First-principles data

crystal; case; method; remark; Fermi energy measured from the bottom of the conduction band [eV]
Si3Ge (space group P-4m2) with substitutional P occupying 0.521% of the Si sublattice (1.9×10²⁰ atoms/cm³); ordered alloy, neutral-dopant supercell, site adjacent to 4 Si atoms, cell held at the pristine r2SCAN lattice, -42m point symmetry at the site, spin-orbit coupling omitted; TASK on r2SCAN geometries; "not checked against measurements; another form is close in energy, and other methods may prefer it; the sampled k-points may miss some valleys"; 0.267
wurtzite CdSe, space group P6₃mc (No. 186), doped with In at 2.78% of the Cd sites (4.9×10^20 cm^-3); periodic impurity array (q = 0), undoped r2SCAN+rVV10 latt. params., w/o SOC; HSE06 on r2SCAN geometries; not checked against measurements; 1.076